Calculated properties

the orthorhombic Sb3AsS6(010) surface [Pmc2_1] was studied in r2SCAN+rVV10, where its surface energy per unit area equals 0.34 J/m².